DFT results

Calculations on gaseous Ru(CO)3(py)⁻ (doublet, anion of: tricarbonyl(pyridine)ruthenium) with ωB97X-D3(BJ) yield a Hirshfeld spin population on the pyridine ligand of 0.85.